First-principles data

compound	space group	method	remark	ΔEf [eV atom⁻¹]	experiment
MnSnS2	C2/m	PET-OMat-S (machine-learned potential)	-	-0.4	-
cubic NbSrO3	-	GGA-PBEsol	-	-2.9	-
RbBaInP2	P-4m2	GGA-PBEsol	-	-0.3	-
AlGaIn2O6	P-6m2, #187	SCAN	doubtful: it includes the strain energy of another functional's geometry	-2.3	-
GaInS3	C2/m, #12	WC	doubtful: it includes the strain energy of another functional's geometry	-0.5	-
VCuRb2O4	Cmc21, #36	PBE+U	-	-2.0	-
Sn6Mn6Sc	P6/mmm, #191	GGA-PBEsol	doubtful: it includes the strain energy of another functional's geometry	-0.2	-
ZrCl4	P2/c, #13	r²SCAN+D3(BJ)	-	-2.1	formation enthalpy = -230 kcal/mol (298 K)